DFT results

Pt2Cu3Zn8 intermetallic (space group C2/m) / r²SCAN / real relative permittivity (n² − k²) at 633 nm -12 / dielectric loss factor ε″ at 633 nm wavelength 14
Sr2Au3GaSn4 intermetallic (space group P-4m2) / r²SCAN / real relative permittivity (n² − k²) at 633 nm -0.95 / dielectric loss factor ε″ at 633 nm wavelength 18
MnCoNiIn (space group F-43m) / r²SCAN / real relative permittivity (n² − k²) at 633 nm -3.7 / dielectric loss factor ε″ at 633 nm wavelength 20
Ca2PdAuAl4 intermetallic (space group Amm2) / r²SCAN / real relative permittivity (n² − k²) at 633 nm -0.43 / dielectric loss factor ε″ at 633 nm wavelength 15
NiAl intermetallic (space group P2_13) / r²SCAN / real relative permittivity (n² − k²) at 633 nm 4.9 / dielectric loss factor ε″ at 633 nm wavelength 13
HfRh5Zn4 intermetallic (space group P4/mmm) / r²SCAN / real relative permittivity (n² − k²) at 633 nm -0.45 / dielectric loss factor ε″ at 633 nm wavelength 16
Y2Co3Ru (space group R-3m) / r²SCAN / real relative permittivity (n² − k²) at 633 nm 0.14 / dielectric loss factor ε″ at 633 nm wavelength 24
Rh8Pt2Al intermetallic (space group C2/m) / r²SCAN / real relative permittivity (n² − k²) at 633 nm -31 / dielectric loss factor ε″ at 633 nm wavelength 30
Ba2Ag3SnBi4 intermetallic (space group P-4m2) / r²SCAN+rVV10 / real relative permittivity (n² − k²) at 633 nm 4.9 / dielectric loss factor ε″ at 633 nm wavelength 20
SrAu5Sn2 intermetallic (space group Immm) / r²SCAN / real relative permittivity (n² − k²) at 633 nm -8.1 / dielectric loss factor ε″ at 633 nm wavelength 20
AgAu3Ga2 (space group C2/c) / r²SCAN / real relative permittivity (n² − k²) at 633 nm -19 / dielectric loss factor ε″ at 633 nm wavelength 25
Mg3InBi intermetallic (space group Cmcm) / r²SCAN+rVV10 / real relative permittivity (n² − k²) at 633 nm -18 / dielectric loss factor ε″ at 633 nm wavelength 28
strontium magnesium rhodium oxide Sr4MgRh3O12 (space group Im-3m) / r²SCAN / real relative permittivity (n² − k²) at 633 nm 1.0 / dielectric loss factor ε″ at 633 nm wavelength 6.2
Zr3Ni intermetallic (space group Cmcm) / r²SCAN / real relative permittivity (n² − k²) at 633 nm -3.0 / dielectric loss factor ε″ at 633 nm wavelength 24
Pd7Cu4Au intermetallic (space group P-3m1) / r²SCAN / real relative permittivity (n² − k²) at 633 nm -9.4 / dielectric loss factor ε″ at 633 nm wavelength 18
titanium molybdenum phosphide TiMoP (space group P-62m) / r²SCAN / real relative permittivity (n² − k²) at 633 nm 17 / dielectric loss factor ε″ at 633 nm wavelength 40
copper gold germanide Cu8Au4Ge (space group Pmm2) / r²SCAN / real relative permittivity (n² − k²) at 633 nm -14 / dielectric loss factor ε″ at 633 nm wavelength 11
Ca2Ni3CuGa4 intermetallic (space group P-4m2) / r²SCAN / real relative permittivity (n² − k²) at 633 nm -8.0 / dielectric loss factor ε″ at 633 nm wavelength 14
ScRhGa3 intermetallic (space group Pm-3m) / r²SCAN / real relative permittivity (n² − k²) at 633 nm 5.7 / dielectric loss factor ε″ at 633 nm wavelength 21
InSn3 (space group Immm) / r²SCAN / real relative permittivity (n² − k²) at 633 nm -40 / dielectric loss factor ε″ at 633 nm wavelength 32
Sr2Zn4Ga intermetallic (space group P2_1/m) / r²SCAN / real relative permittivity (n² − k²) at 633 nm -5.8 / dielectric loss factor ε″ at 633 nm wavelength 18
ScNiSi2 (space group Immm) / r²SCAN / real relative permittivity (n² − k²) at 633 nm 6.8 / dielectric loss factor ε″ at 633 nm wavelength 19
Pu2N2Te (space group I4/mmm) / r²SCAN / real relative permittivity (n² − k²) at 633 nm 4.6 / dielectric loss factor ε″ at 633 nm wavelength 7.0
Ca2Au2Ga intermetallic (space group C2/m) / r²SCAN / real relative permittivity (n² − k²) at 633 nm -8.2 / dielectric loss factor ε″ at 633 nm wavelength 14
La4Cu2In5 intermetallic (space group P2/m) / r²SCAN / real relative permittivity (n² − k²) at 633 nm -6.5 / dielectric loss factor ε″ at 633 nm wavelength 19
bismuth telluride Bi2Te (space group P-3m1) / r²SCAN+rVV10 / real relative permittivity (n² − k²) at 633 nm 5.5 / dielectric loss factor ε″ at 633 nm wavelength 50
titanium molybdenum gallium carbide Ti3MoGa2C2 (space group P3m1) / r²SCAN / real relative permittivity (n² − k²) at 633 nm 6.5 / dielectric loss factor ε″ at 633 nm wavelength 19
lithium silver germanide Li4AgGe (space group Cmcm) / r²SCAN / real relative permittivity (n² − k²) at 633 nm -6.0 / dielectric loss factor ε″ at 633 nm wavelength 15
calcium ruthenium rhodium germanide CaRuRhGe2 (space group I-4m2) / r²SCAN / real relative permittivity (n² − k²) at 633 nm 2.2 / dielectric loss factor ε″ at 633 nm wavelength 17
Pt3Sn4 intermetallic (space group C2/m) / r²SCAN / real relative permittivity (n² − k²) at 633 nm -0.43 / dielectric loss factor ε″ at 633 nm wavelength 25
MgPd12Al3 intermetallic (space group P4/mmm) / r²SCAN / real relative permittivity (n² − k²) at 633 nm -2.6 / dielectric loss factor ε″ at 633 nm wavelength 28
Y2Ni3IrGa4 intermetallic (space group P-4m2) / r²SCAN / real relative permittivity (n² − k²) at 633 nm -5.6 / dielectric loss factor ε″ at 633 nm wavelength 17